Computed values

Y2MgZrO6 in P21/c, monoclinic
functional: HSE06
total magnetic moment per atom: 0.0 μ_B/atom

Sr4Al5SiAsO12 in I-4
functional: r²SCAN
total magnetic moment per atom: 0.0 μ_B/atom

KY14Zr7Ni14Si14Cl14 in P-3
functional: r2SCAN+rVV10
total magnetic moment per atom: 0.0 μ_B/atom

LiZn2O2(OH) in Cmc21
functional: r2SCAN+D4
total magnetic moment per atom: 0.0 μ_B/atom